Calculated properties

Within PBE, Ti2CN in R-3m (+1.5% uniaxial strain along [1-100]) is found to have an average transverse strain of -0.309 %.